DFT results

compound; space group; theory; ΔHf [eV atom⁻¹]
trigonal Na₂H₆PtO₆; No. 147; vdW-DF-cx; -1.2